Computed values

Ba3Zn5In2O11 (F-43m), (110) surface plane by DFT (r2SCAN) → surface energy 1.37 J/m2
Cu9Al27SbAs17Se18 (Pmm2), (111) surface by DFT (r2SCAN) (remark: may be polar) → surface energy 0.83 J/m2
ScPt2Si (Cmcm), (131) surface plane by r2SCAN+rVV10 → surface energy 1.97 J/m2
In4AsP3 (Amm2), (010) surface plane by r2SCAN+rVV10 → surface energy 0.80 J/m2
KNa3Al4S6 (C2/m), (10-1) surface by r2SCAN+rVV10 → surface energy 0.58 J/m2
Ag(AsF6)F (Pnma), (011) surface plane by r2SCAN+rVV10 → surface energy 0.17 J/m2
Sb5Se5S2 (C2/m), (31-1) surface plane by r2SCAN+D4 → surface energy 0.25 J/m2
NbMo (Pm-3m), (111) surface plane by DFT (r2SCAN) → surface energy 3.04 J/m2
Ti5Si4 (P41212), (302) surface plane by DFT (r2SCAN) → surface energy 2.14 J/m2
Zr2O (P312), (2-1-12) surface plane by r2SCAN+rVV10 → surface energy 2.07 J/m2
KZnAs (P4/nmm), (001) surface plane by r2SCAN+rVV10 → surface energy 0.21 J/m2
Ti3Pd7 (C2/m), (100) surface by DFT (r2SCAN) → surface energy 1.85 J/m2
Ag3BiTe4 (C2/m), (111) surface by r2SCAN+rVV10 → surface energy 0.47 J/m2
Ca3CuSi2 (Pnma), (013) surface plane by r2SCAN+rVV10 → surface energy 0.85 J/m2
CaCo2Si3 (I4/mmm), (105) surface, no spin by DFT (r2SCAN) → surface energy 1.52 J/m2
AgAlSiSe4 (I-4), (100) surface plane, different surface termination by r2SCAN+rVV10 → surface energy 0.77 J/m2
Na15Ge4 (I-43d), (211) surface plane by DFT (r2SCAN) → surface energy 0.39 J/m2
Y6In2N (Fm-3m), (311) surface plane by DFT (r2SCAN) → surface energy 1.16 J/m2
Ba4InI3 (Pm-3m), (110) surface plane by r2SCAN+rVV10 → surface energy 0.50 J/m2
Y2In (P63/mmc), (10-10) surface plane by DFT-PBEsol (remark: perhaps lowered by a distortion) → surface energy 1.15 J/m2
Cu2InAlTe4 (I-4), (101) surface by r2SCAN+rVV10 → surface energy 0.53 J/m2
Hf3CuO (Cmcm), (023) surface by DFT (r2SCAN) → surface energy 1.92 J/m2
AgCuZnSnTe4 (I-4), (110) surface plane by DFT (r2SCAN) → surface energy 0.55 J/m2
Ga2SiTe (I-42d), (101) surface plane by r2SCAN+rVV10 → surface energy 0.85 J/m2
CoSbS (Pca21), (010) surface plane, spin-unpolarized by r2SCAN+rVV10 → surface energy 1.00 J/m2
Y2AsO (R-3m), (10-14) surface plane by r2SCAN+rVV10 → surface energy 0.82 J/m2
Hf2V2C3 (C2/m), (101) surface by DFT (r2SCAN) → surface energy 2.38 J/m2
Y4Mg3Co2 (P2/m), (20-1) surface plane by r2SCAN+rVV10 → surface energy 1.06 J/m2
Zr5Ge3B (P63/mcm), (21-30) surface plane by DFT (r2SCAN) → surface energy 1.84 J/m2
WIn3Al8Sb12 (P1), (10-1) surface plane by r2SCAN+rVV10 → surface energy 0.70 J/m2
Ta2NbB2 (P4/mbm), (101) surface by DFT (r2SCAN) → surface energy 3.53 J/m2
TbCu4Al8 (I4/mmm), (111) surface by DFT (r2SCAN) → surface energy 1.30 J/m2